hydrogen interstitial near the interface between orthorhombic Hf0.5Zr0.5O2(100) and amorphous Al2O3, 3.6 Å inside a-Al2O3 from interface 1, coordinated by 1 O (q = +1) or 2 Al (q = -1) by HSE (remark: one site in one model; a metastable level; this method missed its lab check; includes rebonding) => frozen-geometry 0 → -1 transition level above the valence-band top of orthorhombic Hf0.5Zr0.5O2 5.22 eV, reorganisation energy released in charge state -1 after vertical charge transition from 0 2.77 eV, frozen-geometry -1 → 0 transition level above the valence-band top of orthorhombic Hf0.5Zr0.5O2 0.46 eV, reorganisation energy released in charge state 0 after vertical charge transition from -1 1.99 eV, ΔQ = (Σ mi ΔR_i²)^½ between charge states 0 and -1 5.8 amu^½ Å